Computed values

Q: What does r²SCAN+rVV10//rev-vdW-DF2 give for the reaction SiH4* → SiH3* + H* on Co/Si-terminated CoSi(100) precovered with 3.4 CO per nm² (1.17 nm² cell) (remark: the same calculation in rev-vdW-DF2 missed its lab check on clean surfaces' barriers; it may split as it lands; the slab's lower magnetic state isn't used)?
A: The activation energy from the adsorbed reactant is 0.26 eV.

Q: What does r²SCAN+rVV10//rev-vdW-DF2 give for the reaction CoCp(CO)2* → Co(cyclo[CCHCHCHCH])(CO)2* + H* on Si-terminated CoSi2(111) precovered with 8.1 Cl per nm² (1.49 nm² cell) (remark: the same calculation in rev-vdW-DF2 missed its lab check on clean surfaces' barriers; the surface itself rearranges; the layer rearranges into a higher form than its reference, and a lower one may exist)?
A: The activation energy from the adsorbed reactant is 2.47 eV and the TS energy vs. gas-phase reactant is 1.93 eV.

Task: estimate the rev-vdW-DF2 result for CH₃CH(CH₃)NC(CH₃)NC(CH₃)CH₃* dissociating to CH₃CH(CH₃)NC(CH₃)N* + CH₃CCH₃* on Al/Cu-terminated θ-CuAl₂ (101) (remark: this method missed its lab check).
Answer: activation energy from the adsorbed reactant 0.96 eV and TS energy vs. gas-phase reactant -1.30 eV

Task: estimate the rev-vdW-DF2 result for the step Al(N(CH₃)₃)* → Al* + N(CH₃)₃* on the (110) face of RuAl, Al/Ru-terminated (remark: this method missed its lab check).
Answer: activation energy from the adsorbed reactant 0.77 eV

Q: What does RPBE//rev-vdW-DF2 give for *OCHC(C)CHO → *CHC(C)CHO + *O over Ir(100)?
A: The activation energy from the adsorbed reactant is 1.54 eV.

Task: estimate the optB88-vdW//rev-vdW-DF2 result for the reaction RuH2(PF3)4* → RuH(PF3)4* + H* on Ru(0001) precovered with 5.7 CO per nm² (1.59 nm² cell) (remark: the same calculation in rev-vdW-DF2 missed its lab check on clean surfaces' barriers; it may split as it lands).
Answer: activation energy from the adsorbed reactant 0.15 eV

Task: estimate the r²SCAN+rVV10//rev-vdW-DF2 result for the reaction MoO2(acac)2* → MoO2(CH3C(O)CC(CH3)O)(acac)* + H* on Mo(110) precovered with 1.7 acac per nm² (1.75 nm² cell, acac: acetylacetonate) (remark: the same calculation in rev-vdW-DF2 missed its lab check on clean surfaces' barriers; the barrier may be too high, as the path starts above the reactants' lowest state; the layer rearranges into a higher form than its reference, and a lower one may exist; the search may have missed a lower arrangement of the layer).
Answer: activation energy from the adsorbed reactant 0.86 eV, TS energy vs. gas-phase reactant -5.30 eV and change in transition-state energy from the clean surface, with both energies relative to the gas 0.68 eV

Task: estimate the rev-vdW-DF2 result for the reaction AlCpCl2* → AlCl2* + (Cp)* on Al-terminated NiAl(100) (remark: this method missed its lab check; an adsorbate's ring lies on the surface, and has nearly left its metal).
Answer: activation energy from the adsorbed reactant 0.08 eV

Q: What does RPBE//rev-vdW-DF2 give for the reaction AlCpCl* → Al(Cp)* + Cl* on Al-terminated D023-ZrAl3(110)?
A: The activation energy from the adsorbed reactant is 0.07 eV.

Q: What does r²SCAN+rVV10//rev-vdW-DF2 give for the reaction Hf(N(CH3)2)CpN* → HfCpN* + N(CH3)2* on Hf/N-terminated HfN(100) (remark: the same calculation in rev-vdW-DF2 missed its lab check)?
A: The activation energy from the adsorbed reactant is 1.34 eV.

Task: estimate the rev-vdW-DF2 result for the surface reaction CHCHCCHCHC_ads → CHCHCCH_ads + CHC_ads over Rh(100) (remark: this method missed its lab check).
Answer: activation energy from the adsorbed reactant 1.04 eV

Q: What does r²SCAN+rVV10//rev-vdW-DF2 give for the reaction Ni(Me-amd)2* → Ni(Me-amd)* + Me-amd* on Ni/Si-terminated NiSi(111) precovered with 1.3 Me-amd per nm² (1.54 nm² cell, Me-amd: N,N'-dimethylacetamidinate) (remark: the same calculation in rev-vdW-DF2 missed its lab check on clean surfaces' barriers; the surface itself rearranges)?
A: The activation energy from the adsorbed reactant is 0.65 eV, the TS energy vs. gas-phase reactant is -3.95 eV and the change in transition-state energy from the clean surface, with both energies relative to the gas is 1.14 eV.

Q: What does rev-vdW-DF2 give for Al(CH₃CH(CH₂)CH₃)3Cl* → Al(CH₃CH(CH₂)CH₃)3* + Cl* on the Al/Cu-terminated η2-CuAl(001) surface (axis setting b < c < a) (remark: this method missed its lab check)?
A: The activation energy from the adsorbed reactant is 0.61 eV.